Simulation summary

With rev-vdW-DF2 with HSE06 band edges, we obtain for tungsten at an interstitial site (W_{i}) in alpha-MoO3 (Pnma) (chemical potentials referenced to the elemental phases) (remark: a lower state may be missing; not checked against measurements) a formation energy (E_F = E_g/2) of -3.97 eV and a ground-state defect charge for E_F − E_V = E_g/2 of 4 e.

With r2SCAN with HSE06 band edges, we obtain for silver at an interstitial site (Ag_{i}) in anosovite-type Ta3N5 (chemical potentials referenced to the elemental phases) (remark: a lower state may be missing; not checked against measurements) a formation energy (E_F = E_g/2) of 0.98 eV and a ground-state defect charge for E_F − E_V = E_g/2 of 1 e.

Calculations on a Bi dopant on an Al site in ordered Ga₀.₅Al₀.₅Sb (P4̄m2, No. 115) (ordered alloy, elemental reference states for all atomic chemical potentials) with rev-vdW-DF2 with HSE06 band edges (remark: not checked against measurements) yield a formation energy (E_F = E_g/2) of 1.86 eV and a ground-state defect charge for E_F − E_V = E_g/2 of 1 e.

With hybrid DFT (HSE06), we obtain for a rhenium dopant on an aluminum site (Re_{Al}) in Al7BN8 (Cm) (at the 4b lattice site of an ordered alloy, with 4 nitrogen neighbours averaging 1.90 Å from the site, atoms exchanged with the pure elemental phases) (remark: a hybrid suits this metal reservoir poorly; not checked against measurements) a formation energy (E_F = E_g/2) of 5.91 eV, a ground-state defect charge for E_F − E_V = E_g/2 of 1 e, an E_form at the VBM (q = +4) of -0.95 eV, an E_form at the VBM (q = +3) of -0.41 eV, an E_form at the VBM (q = +2) of 0.99 eV and an E_form at the VBM (q = +1) of 3.39 eV.

With hybrid DFT (HSE06), we obtain for a gadolinium dopant on a zinc site (Gd_{Zn}) in MgZn3Se4 (P-43m) (ordered compound, μ_i set to the pure elements) (remark: the guest's 4f shell is frozen; not checked against measurements) a formation energy (E_F = E_g/2) of -1.86 eV, a ground-state defect charge for E_F − E_V = E_g/2 of 1 e and an E_form at the VBM (q = +1) of -3.18 eV.

With r2SCAN+rVV10 with HSE06 band edges, we obtain for a Gd dopant on a Ge site in alpha-germanium(II) selenide (Pnma, No. 62) (atoms exchanged with reservoirs of the pure elements) (remark: not converged with the cell's size; the guest's 4f shell is frozen; not checked against measurements) a formation energy (E_F = E_g/2) of -3.81 eV and a ground-state defect charge for E_F − E_V = E_g/2 of 1 e.

Calculations on Sr on Ga's site in CuAu-ordered GaAlAs2 (P-4m2) (an ordered alloy, with the pure elements as reservoirs) with r2SCAN with HSE06 band edges (remark: not converged with the cell's size; not checked against measurements) yield a formation energy (E_F = E_g/2) of 0.74 eV and a ground-state defect charge for E_F − E_V = E_g/2 of -1 e.

With r2SCAN with HSE06 band edges, we obtain for a manganese dopant on a zirconium site (Mn_{Zr}) in orthorhombic PbZrO3 (chemical potentials referenced to the elemental phases) (remark: not checked against measurements) a formation energy (E_F = E_g/2) of 5.40 eV and a ground-state defect charge for E_F − E_V = E_g/2 of -1 e.

Calculations on a sodium dopant on a magnesium site (Na_{Mg}) in Mg3CdTe4 (P-43m) (ordered compound, μ_i set to the pure elements) with rev-vdW-DF2 with HSE06 band edges (remark: not checked against measurements) yield a formation energy (E_F = E_g/2) of 0.94 eV and a ground-state defect charge for E_F − E_V = E_g/2 of -1 e.

With r2SCAN+rVV10 with HSE06 band edges, we obtain for an oxygen dopant on a selenium site (O_{Se}) in rock salt PbSe (Fm-3m) (chemical potentials referenced to the elemental phases) (remark: not checked against measurements) a formation energy (E_F = E_g/2) of -0.23 eV and a ground-state defect charge for E_F − E_V = E_g/2 of 0.00 e.

With hybrid DFT (HSE06), we obtain for sodium at an interstitial site (Na_{i}) in sphalerite-type CdTe (chemical potentials referenced to the elemental phases) (remark: a lower state may be missing; not checked against measurements) a formation energy (E_F = E_g/2) of -0.81 eV, a ground-state defect charge for E_F − E_V = E_g/2 of 1 e and an E_form at the VBM (q = +1) of -1.60 eV.

With r2SCAN+rVV10 with HSE06 band edges, we obtain for platinum at an interstitial site (Pt_{i}) in 2H-MoSe2 (chemical potentials referenced to the elemental phases) (remark: a lower state may be missing; not checked against measurements) a formation energy (E_F = E_g/2) of 1.96 eV and a ground-state defect charge for E_F − E_V = E_g/2 of 0.00 e.

Calculations on arsenic at an interstitial site (As_{i}) in Ga3AlP4 (P-43m) (ordered compound, μ_i set to the pure elements) with hybrid DFT (HSE06) (remark: a lower state may be missing; the guest may have taken a host atom's site; not checked against measurements) yield a formation energy (E_F = E_g/2) of 3.95 eV, a ground-state defect charge for E_F − E_V = E_g/2 of 1 e and an E_form at the VBM (q = +1) of 2.81 eV.

Calculations on a palladium dopant on an aluminum site (Pd_{Al}) in YAl3N4 (Cm) (alloy with ordered site occupancy, 2a crystallographic site with 4 adjacent nitrogen atoms, 1.95 Å away on average, μ_i set to the energy per atom of each pure element) with rev-vdW-DF2 with HSE06 band edges (remark: not checked against measurements) yield a formation energy (E_F = E_g/2) of 5.74 eV and a ground-state defect charge for E_F − E_V = E_g/2 of 0.00 e.

With r2SCAN+rVV10 with HSE06 band edges, we obtain for a scandium dopant on a germanium site (Sc_{Ge}) in Ge4SeS3 (P-1) (ordered alloy, site 2i, nearest neighbors S ×3, mean distance 2.44 Å, μ set to pure-element values) (remark: not checked against measurements) a formation energy (E_F = E_g/2) of -2.98 eV and a ground-state defect charge for E_F − E_V = E_g/2 of 1 e.

With r2SCAN+rVV10 with HSE06 band edges, we obtain for a palladium dopant on an antimony site (Pd_{Sb}) in BiSbTe3 (P2/m) (ordered compound, μ_i set to the pure elements) (remark: an unsure finite-size correction; not checked against measurements) a formation energy (E_F = E_g/2) of 0.39 eV and a ground-state defect charge for E_F − E_V = E_g/2 of -1 e.

With hybrid DFT (HSE06), we obtain for a cadmium dopant on an arsenic site (Cd_{As}) in As2Se3 (C2/m) (Wyckoff letter i, multiplicity 4, first shell of 6 Se, mean neighbour distance 2.68 Å, atoms exchanged with the pure elements) (remark: not checked against measurements) a formation energy (E_F = E_g/2) of -0.90 eV, a ground-state defect charge for E_F − E_V = E_g/2 of -1 e and an E_form at the VBM (q = -1) of -0.39 eV.

With rev-vdW-DF2 with HSE06 band edges, we obtain for a zirconium dopant on a silicon site (Zr_{Si}) in Si2CN4 (Aea2) (chemical potentials referenced to the elemental phases) (remark: not converged with the cell's size; not checked against measurements) a formation energy (E_F = E_g/2) of 0.12 eV and a ground-state defect charge for E_F − E_V = E_g/2 of 0.00 e.